DFT results

freestanding (100)-oriented ZrO$_{2}$ thin film 8 cation layers thick, cut from the ferroelectric orthorhombic Pca2_1 phase, polar along c, each face carrying 2 H$_{2}$O per 26 Å² surface cell
functional: HSE06 on r2SCAN+rVV10 geometries
remark: not checked against measurements
energy relative to the bulk monoclinic (P21/c) phase and free H2O at 0 K: 59.9 meV per cation
energy of the crystal that it was cut from relative to the bulk monoclinic (P21/c) phase: 62.7 meV per cation

a free-standing (101) film of 5 cation layers cut from tetragonal (P42/nmc) Hf0.5Zr0.5O2, indexed on a 3.6 × 3.6 × 5.2 Å cell, Hf and Zr in alternate planes, with 4 H2O taken up on each face per 45 Å² cell
functional: r2SCAN+rVV10
remark: not checked against measurements; it may have no barrier to the lower form; only metastable
energy relative to the bulk monoclinic (P21/c) phase and free H2O at 0 K: 13.6 meV per cation
energy above the lowest structure found for this film: 19 meV per cation

isolated slab with 8 metal-atom layers built from bulk P42/nmc HfO$_{2}$ in the (100) orientation, Miller indices referred to a 3.6 × 3.6 × 5.2 Å cell, 3 H$_{2}$O adsorbed per 37 Å² surface cell on each side
functional: PBEsol on r2SCAN+rVV10 geometries
remark: not checked against measurements; it may have no barrier to the lower form; only metastable
energy relative to the bulk monoclinic (P21/c) phase and free H2O at 0 K: 42.4 meV per cation